Computed values

Q: What does LDA give for CaIn2Bi (C2/m)?
A: The density of states within about 0.4 eV of the Fermi level is 0.430 states/eV per atom.

Q: What does optPBE-vdW give for MgZnHf4In6 (C2/m)?
A: The density of states within about 0.4 eV of the Fermi level is 0.418 states/eV per atom and the energy of mixing from MgHf2In3 and ZnHf2In3 in the Cmmm structure is 2.823 meV/atom.

Q: What does HSE give for MoZrHfN₃ (No. 187)?
A: The density of states within about 0.4 eV of the Fermi level is 0.426 states/eV per atom.

Q: What does HSE give for Pt₉TiHf₂ (No. 164)?
A: The density of states within about 0.4 eV of the Fermi level is 0.280 states/eV per atom.